At the HSE06 hybrid DFT level, O_i defect in amorphous In-Ga-Zn oxide, cation ratio In:Ga:Zn = 1:2:1 (remark: a learned potential made the glass; not checked against measurements; it may sooner change its charge at most sites; a lower hop is often missed) shows a standard deviation over sites of the lowest single-hop barrier (charge 0, the O-O bond passes to another pair of O) of 0.26 eV.

According to r2SCAN meta-GGA, interstitial Cl in amorphous In-Ga-Zn oxide (In:Ga:Zn = 5:1:6) (remark: a learned potential made the glass; not checked against measurements; a lower hop is often missed; one hop doesn't show how mobile it is) has a σ_site of the lowest single-jump barrier for Cl migration, charge -1 of 0.56 eV.

At the DD-PBE0 level, the V_O+H complex in a-InSnO with In:Sn = 5:1 (remark: a learned potential made the glass; not checked against measurements; in r2SCAN it would probably ionise first at most sites) shows a site-to-site variation (standard deviation) of the lowest single-step migration energy, H moving among metals at charge +1 of 0.55 eV.

At the DD-PBE0 level, a V_O+2H complex in a-InGaZnO (In:Ga:Zn = 1:1:4) (remark: a learned potential made the glass; not checked against measurements) shows a standard deviation across sites of the minimum single-step activation energy for 2 M–H → M–H + OH (M = metal, q = 0) of 0.24 eV.

According to DD-PBE0, oxygen vacancy (V_O) in amorphous indium titanium oxide with In:Ti = 5:1 (remark: a learned potential made the glass; not checked against measurements; only 9 of 24 sites gave a value; in r2SCAN it would probably ionise first at most sites; a larger cell would probably lower r2SCAN's barrier at most sites) has a σ over sites of the lowest single-hop barrier for vacancy migration, charge 0 of 0.53 eV.

According to HSE06 hybrid DFT, chlorine interstitial defect in a-Ga-Zn-O, Ga/Zn = 1/1 (remark: a learned potential made the glass; not checked against measurements; a lower hop is often missed; one hop doesn't show how mobile it is) has a σ_site of the lowest single-jump barrier for Cl migration, charge -1 of 0.67 eV.

At the r2SCAN meta-GGA level, hydrogen interstitial defect in a-In-Zn-O, In/Zn = 1/3 (remark: a learned potential made the glass; not checked against measurements) shows a std. dev. over sites of the lowest single-hop barrier for the proton to move to another O, charge +1 of 0.17 eV.

According to HSE06 hybrid DFT, chlorine interstitial defect in a-Ga-Zn-O, Ga/Zn = 2/1 (remark: a learned potential made the glass; not checked against measurements; a lower hop is often missed; one hop doesn't show how mobile it is) has a σ_site of the lowest single-jump barrier for Cl migration, charge -1 of 0.27 eV.

At the r2SCAN meta-GGA level, F on O's site in amorphous InGaZnO4 (remark: a learned potential made the glass; not checked against measurements; a lower hop is often missed; one hop doesn't show how mobile it is; the sites that gave a value needn't be typical) shows a σ_site of the lowest single-jump barrier for F migration, charge +1 of 0.49 eV.

At the HISS level, hydrogen interstitial defect in a-In-Mg-O, In/Mg = 5/1 (remark: a learned potential made the glass; not checked against measurements) shows a std. dev. over sites of the lowest single-hop barrier for the proton to move to another O, charge +1 of 0.17 eV.

According to DD-PBE0, H_i defect in amorphous Al-Sn-Zn oxide, cation ratio Al:Sn:Zn = 1:2:4 (remark: a learned potential made the glass; not checked against measurements) has a std. dev. over sites of the lowest single-hop barrier for the proton to move to another O, charge +1 of 0.25 eV.

According to HISS, oxygen vacancy (V_O) in amorphous indium hafnium zinc oxide with In:Hf:Zn = 3:1:2 (remark: a learned potential made the glass; not checked against measurements; in r2SCAN it would probably ionise first at most sites; a larger cell would probably lower r2SCAN's barrier at most sites) has a σ over sites of the lowest single-hop barrier for vacancy migration, charge 0 of 0.87 eV.